Computed values

* monoclinic Al4 Ga1 In1 Se6 in #8: HSE06+D3 calculated band gap 2.07 eV
* Ba4Nb2O9 in P63/m: evGW@r2SCAN calculated widest gap in the density of states around E_F 5.663 eV, calculated energy separation between the highest filled and lowest empty states 5.663 eV
* tetragonal Hf2 Sn1 in #139, (001)-oriented surface, film thickness 19.2 Å: rev-vdW-DF2 density of electronic states g(E) within roughly 0.2 eV on either side of the Fermi level 1.033 states/eV per atom
* TaH2 (tantalum dihydride), (111) thin film, t ≈ 10 Å, outermost H atoms replaced with N: GGA-PBEsol distance between the outermost atomic planes 9.607 Å, distance from a substituted site to the nearest host atom in the film 2.018 Å